* Na2Ag2ZnTe3 [P63mc]: DFT-r2SCAN theoretical density 5.58 g/cm^3, crystal binding energy relative to isolated atoms 2.60 eV/atom
* CaBeH4 [Cmcm, orthorhombic]: PBE0 calculated band gap 5.38 eV
* MnVO4 [Cmmm, orthorhombic]: r2SCAN+U theoretical density 4.91 g/cm^3, formation energy with respect to competing phases 41 meV atom⁻¹, electronic DOS g(EF) 0.08 per eV per atom
* Ge(TeO3)2 [P2_1/c, monoclinic]: DFT-PBE calculated min. direct gap 3.89 eV
* strontium selenite (SrSeO3) [P2_13, cubic]: DFT-HSE06 calculated min. direct gap 6.14 eV
* ScZr3Co2 [Cmme, orthorhombic]: DFT-r2SCAN largest site-resolved magnetic moment 0.90 Bohr magnetons, μ_0M_s 0.00 T, absolute value of the spin polarization at EF 0.0 %
* ZrTaN3 [R3c, rhombohedral]: DFT-HSE06 calculated band gap 2.64 eV
* LaRhC2 [Amm2, orthorhombic]: DFT-r2SCAN incompressibility 144 GPa
* K2PtP2 [Cmcm, orthorhombic]: DFT-r2SCAN heat of formation -0.66 eV/atom
* KCrAs [P4/nmm, tetragonal]: r2SCAN+rVV10 calculated band gap 0.00 eV
* CsCuF6 [P4_2/mcm, tetragonal]: DFT-r2SCAN calculated min. direct gap 1.35 eV
* Fr3AlCl6 [P2_1/m, monoclinic]: r2SCAN+rVV10 heat of formation -2.14 eV/atom